Crystal; Symmetry; Case; Theory; Remark; Result
conversion of adsorbed 1,3-cyclohexadiene into cyclo[CH2CHCHCHCHCH]* and H* on Rh(111) precovered with 3.0 PF3/nm²; -; 1.01 nm² cell, chd: 1,3-cyclohexadiene; rev-vdW-DF2; "this method missed its lab check on clean surfaces' barriers; the saddle is mainly another motion than the bond's breaking"; barrier height from the adsorbed reactant to the transition state 0.35 eV
adsorbed cobalt cluster of 6 atoms on clean α-MoO3(010); -; putative global minimum, unreacted with the surface; rev-vdW-DF2; "the same calculation in r2SCAN+rVV10 missed its lab check; may include a change of the surface itself; an atom lies within the surface"; "E_form per atom (vs. bulk metal) 1.24 eV; Eb/n relative to isolated gas-phase atoms (positive = bound) 3.93 eV; energy cost of dividing into two surface-bound clusters with 4 and 2 atoms -0.52 eV; energy cost of dividing into two surface-bound clusters with 3 and 3 atoms -0.46 eV"
AuSn; P63/mmc; NiAs-type structure; DFT-r2SCAN; -; "net Bader atomic charge of Au, site with 2 Au plus 6 Sn nearest neighbors -0.69 e; Bader charge of Sn on the site beside 6 Au 0.69 e"
the aqueous cleavage of the Si-O bond of Si(OH)2-O in the ring Si(OH)2O(SiH2O)2 (a cluster model of strained SiO2) by water (helped by NH3); -; 3 further explicit waters, etchant at 1 mol/L, an alternative to the lowest path found, associative path; r2SCAN-D4/SMD//B3LYP-D4; this method missed its lab check; overall free-energy barrier ΔG‡ (25 °C, largest climb from the reactants or any earlier minimum) 47.3 kJ/mol
Sn at the grain boundary of a Σ3 (112)[1-10] symmetric tilt bicrystal of fcc Ir; -; 1.38 at/nm² of solute; DFT-r2SCAN; this method missed its lab check; ΔE_seg of the lowest-energy segregation site vs. the most stable bulk Ir site (negative = favourable) -0.59 eV
cyclo[CH2CH2CHCHCH] adsorbed on Al-terminated D023-ZrAl3(110); -; -; RPBE//rev-vdW-DF2; the same calculation in rev-vdW-DF2 missed its lab check; formation energy w.r.t. CH4(g) + H2(g) 5.62 eV
vacant O site near the interface of SiO2 on 4H-SiC (0001) and (000-1); -; 1.2 Å into the amorphous SiO2 from interface 2, the C face, (000-1), of 4H-SiC against SiO2, total charge 0, reaction: Si-Si + H2O → Si-OH + H-Si; RPBE; "one path at one site in one model; the top is that of the reactants' approach, before the bond breaks; the bond breaks after this top; not checked against measurements"; ETS − E(site⁰) − E(H2O, gas) 0.07 eV
o-HfO2; Pca2_1; substitutional carbon impurity at the oxygen site adjacent to a substitutional strontium impurity at the hafnium site, most stable geometry for each charge state; DFT-HSE06; "the supercell may bias an open shell's anisotropy; not checked against measurements"; "dE_f/dε_∥ ((001) biaxial strain, tension positive, charge state -1, EF = E_VBM) -243 meV/%; rate of change of formation energy with axial tensile strain, stress applied along [100] only, charge -1, electron chemical potential at the valence band maximum -79 meV/%"